Task: estimate the HSE result for an O vacancy with 2 added F atoms near the amorphous Al₂O₃/bixbyite In₂O₃(001) interface (at a depth of 0.1 Å in amorphous Al₂O₃ from interface 1) (remark: one site in one model; shallow levels aren't counted).
Answer: lowest-energy charge state throughout the gap of In₂O₃ (bixbyite) 0.00 e